* cubic MoMn2Al (Fm-3m), -1.5% biaxial strain in the (001) plane: LDA (VWN) net magnetization 0.00 Bohr magnetons per atom
* tetragonal CsRbLi2S2 (P4mm): SG4 (remark: without LO-TO splitting) highest optical phonon frequency at Γ 391 1/cm
* Ni3Si (Pm-3m), +2% uniaxial strain along [110]: GGA-PBEsol DOS within ~0.2 eV of EF 0.554 states/eV per atom, average Fermi velocity 1.521 10⁵ m/s, elastic strain energy 3.748 meV atom⁻¹, axial stress under uniaxial loading (tensile positive) 5.653 GPa
* orthorhombic La2AlSi2 (Immm): GGA-PBEsol E_form -0.68 eV/atom
* orthorhombic Cu2CdSnSe2Te2 (Fmm2): r²SCAN (remark: without LO-TO splitting) highest optical phonon frequency at Γ 208 1/cm
* rhombohedral GaAl4PSb4 (R3m), +1% biaxial strain in the (0001) plane: HSE calculated E_gap 0.75 eV
* Hf2TaNbGe2 (Immm): PBEsol+DMFT calculated E_gap 0.00 eV
* tetragonal IrS2 (P4_2/mnm): HSE softest optical mode frequency at q = 0 (negative if unstable) -87.03 1/cm